Crystal; Symmetry; Method; Volume [Å³/atom]
cubic Ni₂Zn₃; No. 213; r2SCAN; 12
AgScS2; Fd-3m; HSE06; 19
cubic perovskite caesium magnesium fluoride; -; r2SCAN; 15
orthorhombic CrSeI; No. 59; r2SCAN+rVV10; 27
hexagonal Pt₃AuB; No. 189; r2SCAN; 14
cubic Nb₂TcBe; No. 225; r2SCAN; 15
CaSiO2(OH)2; Fdd2; r2SCAN+rVV10; 10
hexagonal Li₃Sr₂Al; No. 194; PBE; 28